DFT results

An O atom (bonded to 2 Ga and 1 Zn at 1.83 to 1.98 Å) in amorphous gallium zinc oxide with an atomic Ga:Zn ratio of 1:2 (pristine structure from quench run 4) was studied in r2SCAN (remark: such values missed their lab check; a learned potential made the glass), where its quadrupole coupling C_Q of ¹⁷O equals 5.76 MHz and its field-gradient asymmetry η equals 0.21.
An O atom (bonded to 1 In and 3 Ga; to 3 Ga without the defect; 2.93 Å from the defect) at an O vacancy holding two H (charge 0; as two H on metals; the missing O was bonded to 3 Ga; nearest metals Ga at 1.9 Å, Ga at 1.9 Å, Ga at 2.1 Å, Ga at 3.1 Å and Ga at 3.6 Å) in amorphous indium gallium oxide with an atomic In:Ga ratio of 1:5 was studied in LAK on r2SCAN geometries (remark: such values missed their lab check; a learned potential made the glass), where its quadrupole coupling C_Q of ¹⁷O equals 4.96 MHz.